DFT results

| crystal | functional | remark | base-10 logarithm of the forward reaction rate constant in s⁻¹ at 200 °C | base-10 logarithm of the forward reaction rate constant in s⁻¹ at 300 °C | base-10 logarithm of the forward reaction rate constant in s⁻¹ at 400 °C | log10 of the reverse rate coefficient in s⁻¹ at 300 °C |
|---|---|---|---|---|---|---|
| reaction (Cp)* → CHCHCHCHCH* on Al-terminated NiAl(100) | harmonic transition-state theory on r2SCAN+rVV10//rev-vdW-DF2 | the same calculation in rev-vdW-DF2 missed its lab check on barriers | -3.7 | -0.7 | 1.4 | 0.0 |